DFT results

amorphous In-Ga-Zn-O (In:Ga:Zn = 1:3:6), Zn atom (bonded to 5 O; 2.60 Å from the defect) at interstitial H (charge +1; as a hydroxyl; nearest metals Zn at 2.4 Å, Ga at 2.4 Å, Ga at 2.5 Å, Ga at 2.5 Å and Zn at 2.6 Å)
functional: r2SCAN
remark: such values missed their lab check; a learned potential made the glass; includes a lasting rearrangement of the glass
C_Q(⁶⁷Zn): 21.0 MHz
asymmetry parameter η of the electric field gradient tensor: 0.70

amorphous InGaZnO4, Zn atom (bonded to 5 O; to 4 O without the defect; 2.65 Å from the defect) at interstitial H (charge -1; as a hydroxyl; nearest metals Ga at 2.6 Å, Zn at 2.6 Å, Zn at 2.7 Å, In at 3.0 Å and Ga at 3.2 Å)
functional: HSE06 on r²SCAN geometries
remark: such values missed their lab check; a learned potential made the glass; it may ionize in a larger cell; metals trap two of the electrons, and in HSE06 such forms are almost never as stable as charge +1; includes a lasting rearrangement of the glass
C_Q(⁶⁷Zn): 29.1 MHz

a-In-Zn-O (cation ratio In:Zn = 1:1), Zn atom (bonded to 4 O; 3.48 Å from the defect) at an O vacancy holding two H (charge 0; as two H on metals; the missing O was bonded to 4 In; nearest metals In at 2.1 Å, In at 2.1 Å, In at 2.3 Å, In at 2.5 Å and In at 3.5 Å)
functional: LAK on r²SCAN geometries
remark: such values missed their lab check; a learned potential made the glass; includes a lasting rearrangement of the glass
C_Q(⁶⁷Zn): 20.1 MHz

amorphous In-Ga-Zn-O (In:Ga:Zn = 1:1:4), Zn atom (bonded to 4 O; 3.85 Å from the defect) at interstitial H (charge +1; as a hydroxyl; nearest metals Zn at 2.3 Å, Zn at 2.4 Å, Zn at 2.5 Å, Zn at 2.6 Å and In at 2.7 Å)
functional: LAK on r²SCAN geometries
remark: such values missed their lab check; a learned potential made the glass
C_Q(⁶⁷Zn): -20.9 MHz